the rhombohedral Mn₄Co₃(112̄0) surface (R3̄) was studied in DFT-r2SCAN, where its adsorption energy of whole H2O in r2SCAN equals -0.84 eV. monoclinic AuGeAs (C2) was studied in DFT-r2SCAN, where its computed band gap equals 0.23 eV.